Cu2O(100) with 5.6 bridging OH per 100 Å² (model for the native oxide on copper), reaction O-H* + MoCl5 → O-MoCl4* + HCl at a full inhibitor layer of (dimethylamino)trimethylsilane (bound by SiMe3(NMe2) + H* → SiC3H9* + C2H7N; 2.8 per nm²), less one molecule per cell,, lateral cell area: 1.43 nm²
functional: HSE06-D3(BJ)//r²SCAN+rVV10
remark: not checked against measurements
reaction energy (from the separated reactants to the adsorbed products): -1.73 eV
reaction energy (from the separated reactants to the separated products): -1.36 eV

RuCl2(CO)* → RuCl(CO)* + Cl* step on ruthenium/silicon-terminated CsCl-type RuSi(110)
functional: rev-vdW-DF2
remark: this method puts whole depositions too far uphill
reaction energy (each species adsorbed separately): 0.14 eV

amorphous HfO2 with 6.7 OH per nm², reaction Hf(NMe2)4 → HfC8H24N4(H)* (in which the surface's O-H bond parts, with what it took from the surface in brackets; Hf(NMe2)4 = tetrakis(dimethylamido)hafnium) at a full inhibitor layer of methanesulfonic acid (bound by MeSO3H + OH* → CH3SO3* + H2O; 4.2 per nm²), less one molecule per cell,, 1.19 nm² cell
functional: rev-vdW-DF2//r²SCAN+rVV10
remark: not checked against measurements; one patch of a glass that a learned potential made; the reference layer relaxed to a lower form
reaction energy (from the separated reactants to the adsorbed products): -0.87 eV

the reaction CH2NH* → CH2* + NH* on N/Ti-terminated TiN(100)
functional: optB88-vdW//rev-vdW-DF2
remark: not checked against measurements
reaction energy (each species adsorbed separately): 1.11 eV

Si(100)-(2×1):H with one H per dimer atom, reaction hexyne → C6H10* (in which the surface's Si-Si bond parts; hexyne = 3-hexyne), lateral cell area: 1.18 nm²
functional: ωB97M-V//r²SCAN+rVV10
remark: not checked against measurements
reaction energy (from the separated reactants to the adsorbed products): -1.94 eV

SiOCH, modeled as methylated amorphous SiO2 with 2.8 Si-CH3 and 1.4 OH per nm², reaction OH* + iPrOH → OiPr* + H2O (iPrOH = isopropanol), lateral cell area: 1.45 nm²
functional: r²SCAN+rVV10
remark: not checked against measurements; one patch of a glass that a learned potential made; the slab may have a lower form
reaction energy (from the separated reactants to the adsorbed products): -0.57 eV
reaction energy (from the separated reactants to the separated products): -0.27 eV
desorption energy of the gaseous product: 0.29 eV

amorphous Si2N2O with 1.7 NH2, 3.4 OH and 3.4 NH per nm², reaction N-H* + BCl3 → N-BCl2* + HCl, 1.18 nm² cell
functional: ωB97M-V//r²SCAN+rVV10
remark: not checked against measurements; its edge-sharing tetrahedra may be unusually reactive; one patch of a glass that a learned potential made; the slab has a lower form
reaction energy (from the separated reactants to the separated products): -0.51 eV

amorphous Al2O3, reaction Al-O + HCl → Al-Cl + H-O of one molecule with one Al-O bond, mean over 3 typical bonds
functional: r²SCAN+rVV10
remark: this method missed its lab check on reaction energies; a learned potential made the glass; the search is unsure in glasses with a metal; many such bonds gave no path; at some sites the attacked bond doesn't fully break
reaction energy (from the free gas and the empty glass, negative if favourable): 2.62 eV

reaction Ni(dmap)* → Ni(CH3N(CH2)CH2CH(CH3)O)* + H* on Ni(111), dmap: 1-dimethylamino-2-propoxide
functional: optB88-vdW//rev-vdW-DF2
remark: this method puts whole depositions too far uphill
reaction energy (each species adsorbed separately): 0.12 eV

reaction NH3* + I* → NH2* + HI* on Al-terminated θ-CuAl2(001)
functional: rev-vdW-DF2
remark: not checked against measurements
reaction energy (each species adsorbed separately): 1.05 eV

Al(N(CH3)2)(acac)* → Al(N(CH3)2)* + acac* on Al/Ir-terminated IrAl(110), acac: acetylacetonate
functional: r²SCAN+rVV10//rev-vdW-DF2
remark: this method puts whole depositions too far uphill
reaction energy (each species adsorbed separately): 1.02 eV

hydrogenated amorphous silicon nitride (a-SiN:H, 20 at.% H, Si44N62H26 supercell), reaction Si-N + H2O → Si-OH + H-N of one molecule with one Si-N bond, for one representative 1.8 Å Si–N bond, attacked Si coordinated by 4 N, leaving N by 3 Si, at 113° and 140° to the breaking bond
functional: r²SCAN+rVV10
remark: this method missed its lab check on reaction energies; the glass is a bond-switching model; the attacked bond doesn't fully break; includes a lasting rearrangement of the glass
reaction energy (from the free gas and the empty glass, negative if favourable): 1.25 eV

surface dissociation step CoCl2* + * → CoCl* + Cl* on Co/Si-terminated CoSi(100)
functional: optB88-vdW//rev-vdW-DF2
remark: this method puts whole depositions too far uphill
reaction energy (each species adsorbed separately): 0.45 eV

Rh(CH3)(PF3)2* → Rh(PF3)2* + CH3* on Rh(211)
functional: optB88-vdW//rev-vdW-DF2
remark: this method puts whole depositions too far uphill
reaction energy (each species adsorbed separately): -0.79 eV

surface reaction HI_ad → H_ad + I_ad on the Al termination of γ-TiAl(110)
functional: r²SCAN+rVV10//rev-vdW-DF2
remark: not checked against measurements; the slab's lower magnetic state isn't used
reaction energy (each species adsorbed separately): -1.87 eV

elementary step CH3CH(CH3)CHC(CH3)CH3* + * → CH3C(CH3)CHC(CH3)CH3* + H* on Ru(10-11)
functional: rev-vdW-DF2
remark: not checked against measurements
reaction energy (each species adsorbed separately): -0.52 eV